r²SCAN+U run on tetragonal CuLi₂O₄V (I-42m) finished: relative volume increase over the lattice with all lithium extracted = 48.1 %, average voltage for complete lithium deintercalation = 3.78 V, average binding energy per Li atom = 3.78 eV, energy above competing phases after complete Li removal = 116 meV atom⁻¹
hybrid DFT (HSE06) run on olivine lithium ferrophosphate finished: relative volume increase over the lattice with all lithium extracted = 4.2 %, average voltage for complete lithium deintercalation = 3.19 V, average binding energy per Li atom = 3.19 eV, calculated electronic band gap of the fully Li-deintercalated structure = 3.90 eV, energy above competing phases after complete Li removal = 30 meV atom⁻¹